Simulation summary

| Formula | Case | Functional | Remark | Minimum Al–O bond length [angstrom] | Maximum Al–O bond length [angstrom] | Interatomic distance of the Al-C bond (substrate to adsorbate) [angstrom] | Interatomic distance of the Al-Zn bond (substrate to adsorbate) [angstrom] |
|---|---|---|---|---|---|---|---|
| clean amorphous Al2O3 surface | surface Al atom (bonded to 3 O, and to C and Zn of the adsorbate; level with the adsorbate-free surface's top heavy atom) beside intact adsorbed ZnEt2, coverage 0.90 per nm² | r²SCAN+rVV10 | one small patch, and a learned potential made the glass; at best metastable, as a reacted form is lower; a bond of the surface opens | 1.70 | 1.84 | 2.09 | 2.74 |